Calculated properties

1. reaction Ru(EtCp)(dmpd)* + O* → Ru(CH3C(CH)CHC(CH2)CH3)(EtCp)* + OH* on Ru(0001) precovered with 5.0 O per nm², 1.59 nm² cell, dmpd: 2,4-dimethylpentadienyl: r²SCAN+rVV10//rev-vdW-DF2 (remark: the same calculation in rev-vdW-DF2 missed its lab check on clean surfaces' barriers; the clean surface's cell may differ in width) energy of the transition state less that on the clean surface, both relative to the gas 0.75 eV
2. bond-breaking step MoOCl* → MoCl* + O* on oxygen-precovered molybdenum (110), 10.7 O nm⁻², 1.12 nm² surface supercell: rev-vdW-DF2 (remark: this method missed its lab check on clean surfaces' barriers; the layer has a lower arrangement that the search missed; the barrier may be too high, as the path starts above the reactants' lowest state; the saddle has no imaginary mode on a rigid slab; the layer rearranges into a higher form than its reference, and a lower one may exist) energy of the transition state less that on the clean surface, both relative to the gas 2.17 eV